Compound & Symmetry & System & Functional & Remark & E$_{vac}$ − E$_{F}$ [eV] \\
\hline
HfTiV2O8 & Cmmm & (010) surface, 9.9 Å film & r2SCAN+rVV10 & - & 5.3 \\
TiVRuSn & F$\bar{4}$3m & (110) facet, 4.4 Å thin film & r2SCAN+D3(BJ) & - & 4.3 \\
PdSe & - & film with its surfaces parallel to the (11$\bar{2}$0) planes, around 11 angstroms thick, outermost selenium swapped out for tellurium & HSE06 & doubtful: this k-mesh is coarse for a metal & 5.0 \\
VCr3 & Cmcm & (110) surface, 9.3 Å film & GGA-PBEsol & - & 4.0 \\